Compound, Case, Theory, Remark, "Energy of solution per Ga ion, β-Ga2O3 taken up, monoclinic HfO2 given off [eV per Ga]", Doping-induced change in the vacuum level difference (dopant-side surface minus opposite surface) [eV]
vacuum-separated Hf0.5Zr0.5O2 (101) slab containing 6 cation planes and constructed from the tetragonal structure (space group P42/nmc), "Miller indices for a 3.6 × 3.6 × 5.2 Å cell, alternating Hf and Zr planes, unpassivated, 2 Ga_Hf + 1 V_O per 45 Å² cell, dopants in the subsurface cation layer", PBEsol on r2SCAN+rVV10 geometries, not checked against measurements; the doped film is only metastable, 0.454, -0.74